Simulation summary

Calculations on TaHf9TlO21 (#2) with r2SCAN meta-GGA yield an average volume per atom of 12.1 Å^3/atom.
With r2SCAN+rVV10, we obtain for ordered Tl4Al2SiTe1.5Se5.5 (#1) a density ρ of 6.45 g/cm3, an E_hull (compound itself excluded from the hull) of 3 meV atom⁻¹ and a cohesive energy (E_coh) of 3.55 eV/atom.
With r2SCAN meta-GGA, we obtain for a (10-10)-oriented Zr3AlN2 surface (#194) a γ_surf of 1.65 J m⁻².
With r2SCAN+rVV10, we obtain for LiCaAs (P63mc) a magnetization M of 0.00 Bohr magnetons per atom.
With r2SCAN meta-GGA, we obtain for L21 HfCo2Si a calculated band gap of 0.00 eV.
With r2SCAN+rVV10, we obtain for a (100)-oriented La2Ba2GeSe3 surface (#51) a work function φ of 2.88 eV.
Calculations on GeRuO4 (#65) with r2SCAN meta-GGA yield a rigidity modulus of 132 GPa and a Young's modulus of 339 GPa.
With HSE06 with independent particles, at long wavelengths, we obtain for corundum-type Ta2Mg4O9 (#165) (wavelength: 653) a n(0) (HSE06, IPA) of 1.87 and a static-limit birefringence Δn(0) at the HSE06 independent-particle level of 0.051.
With r2SCAN+rVV10, we obtain for the (0001) surface of Nb4C3Bi2 (P-3m1) a work function φ of 3.87 eV.
Calculations on a (101)-oriented V4Ba12O19 surface (#12) with r2SCAN meta-GGA yield a work function φ of 2.31 eV.
Calculations on Gd4TiO4Se4 (C2/m) with r2SCAN meta-GGA (remark: the magnetic order is undecided) yield a magnetization M of 0.00 Bohr magnetons per atom.
Calculations on TcMg16Sb7N24 (#6) with HSEsol yield a magnetization M of 0.00 Bohr magnetons per atom.
With r2SCAN meta-GGA, we obtain for TiMnCo2Sb2 (I-42d) a largest local moment of 3.74 μB, a J_s of 0.35 T, a modulus of the electron spin polarization P(E_F) of 100 % and an energy advantage of parallel spin alignment over the best alternative arrangement of 57 meV per magnetic atom.
With r2SCAN meta-GGA, we obtain for Al4Cu3SbSe6 (#146) a magnetization M of 0.00 Bohr magnetons per atom.
With HSEsol, we obtain for ZnNi(CN)4 (P42/mcm) an average volume per atom of 17.8 Å^3/atom.
With r2SCAN meta-GGA, we obtain for ZrBa2Se2S2 (#139) a density ρ of 4.75 g/cm3, an E_hull (compound itself excluded from the hull) of -27 meV atom⁻¹ and a cohesive energy (E_coh) of 5.15 eV/atom.